Within DD-PBE0 on HSE06 geometries, the Pd_Hf defect in monoclinic hafnium(IV) oxide (space group P21/c) (charge +1, spin 1/2, about C1 symmetry) is found to have a total spin population on the Hf atoms of -0.02 electrons, a total spin population on the O atoms of 0.96 electrons and a total spin population on the Pd atoms of 0.06 electrons.